Crystal, Symmetry, Case, Functional, Remark, DOS near E_F (about ±0.4 eV) [states/eV per atom]
WTiMo₂S₈, P3m1, "W_{Mo}⁰ (site 2 of 2), 36-site supercell", GFN1-xTB (tight binding), doubtful: it relaxed to a cell whose proportions differ from the given one's by over 8%, 0.290